First-principles data

Na₂CeCrF₈ in P1̄; HSE; maximum absolute local magnetic moment on Cr (atomic-sphere integration) 2.42 μ_B; maximum absolute local magnetic moment on Ce (atomic-sphere integration) 0.92 μ_B
Cs₂SeCl₆ in Fm3̄m; r²SCAN+rVV10; CBM effective mass 0.64 m_0
LiBi₃O₄I₂ in Amm2; r²SCAN; hole effective mass along the b axis 0.56 m_0; hole effective mass along a 0.67 m_0
Zr₅Zn₄Si₄ in I4/m; r²SCAN; atomic volume 17.0 Å³/atom
Al₅O₈ in P6₃mc; r²SCAN; occupation n_3p per Al atom 0.7; centre of gravity of the occupied Al 3p states with respect to the Fermi energy -4.19 eV; occupation n_2p per O atom 5.1; centre of gravity of the occupied O 2p states with respect to the Fermi energy -3.06 eV
Ca(O₂)Cl₂ in C2/m; r²SCAN+rVV10; effective mass of electrons along the crystallographic b axis 15 m_0; electron effective mass along a direction 7° from [100] 49 m_0
ordered Ta₀.₇₅Nb₀.₂₅V₂ in P3m1; r²SCAN; reflectance (λ = 450 nm) 62 %; reflectance (λ = 550 nm) 64 %; reflectance (λ = 633 nm) 62 %; reflectance (λ = 650 nm) 61 %
Mn₂CrGa in P4/mmm; r²SCAN; ε2^inter(0.5 eV) 28; ε2^inter(0.75 eV) 22; ε2^inter(1 eV) 20; ε2^inter(1.25 eV) 38; ε2^inter(1.5 eV) 27; ε2^inter(2 eV) 17